DFT results

WC predicts that Mg₄SeSTe₂ (Pm) (remark: doubtful: it includes the strain energy of another functional's geometry) has an energy relative to the composition-weighted average of Mg₂SeTe and Mg₂STe in their Pmn21 forms of 1.499 meV per atom.